DD-PBE0 on HSE06 geometries predicts that Ta on Hf's site next to Zr on Hf's site in HfO2 [Pca21] (charge 0, spin 1/2, about C1 symmetry, nucleus: O with 3 Hf at 2.03 to 2.14 Å, 3.47 Å from the atom with the most spin) (remark: the electron may be partly the host's own) has an isotropic ¹⁷O hyperfine constant A_iso of -6.20 MHz, a uniaxial hyperfine constant b of the oxygen-17 nucleus (A∥ = a + 2b) of -0.94 MHz, an oxygen-17 quadrupole coupling constant (QCC) of 1.80 MHz and a net spin within the atom's Voronoi cell of 0.010 electrons.